{"formula": "Mg3IrCu", "sg": "Cmcm, #63", "xc": "DFT (PBEsol)", "energy of formation [eV per atom]": -0.16}
{"formula": "Y2Pd6Sb3", "sg": "P-62m, #189", "xc": "r2SCAN meta-GGA", "energy of formation [eV per atom]": -0.73}
{"formula": "WRu2Si", "sg": "P4/mmm, #123", "xc": "MACE-MPA-0 (machine-learned potential)", "energy of formation [eV per atom]": -0.35}
{"formula": "Ba3Ti2O6", "sg": "I4/mmm, #139", "xc": "r2SCAN meta-GGA", "energy of formation [eV per atom]": -3.10}
{"formula": "CsNa2Bi", "sg": "P-3m1, #164", "xc": "DFT-LDA", "remark": "doubtful: it includes the strain energy of another functional's geometry", "energy of formation [eV per atom]": -0.44}
{"formula": "Ba5Mg4In4", "sg": "C2/m", "xc": "HSE06 hybrid DFT", "remark": "doubtful: it includes the strain energy of another functional's geometry", "energy of formation [eV per atom]": -0.32}
{"formula": "Mg2NbPd3", "sg": "P4/mmm, #123", "xc": "optB86b-vdW", "remark": "doubtful: it includes the strain energy of another functional's geometry", "energy of formation [eV per atom]": -0.57}
{"formula": "V3Rh2", "sg": "I4/mmm, #139", "xc": "HSE06 hybrid DFT", "remark": "doubtful: it includes the strain energy of another functional's geometry", "energy of formation [eV per atom]": -0.38}
{"formula": "Al2GaB3N6", "sg": "P31m, #157", "xc": "DFT-LDA", "remark": "doubtful: it includes the strain energy of another functional's geometry", "energy of formation [eV per atom]": -1.11}
{"formula": "VGeO4", "sg": "I41md, #109", "xc": "r2SCAN meta-GGA", "energy of formation [eV per atom]": -2.26}
{"formula": "YSc3O6", "sg": "Pmn21", "xc": "mBEEF", "remark": "doubtful: it includes the strain energy of another functional's geometry", "energy of formation [eV per atom]": -3.66}
{"formula": "BaMgAg", "sg": "P4/nmm, #129", "xc": "r2SCAN meta-GGA", "energy of formation [eV per atom]": -0.19}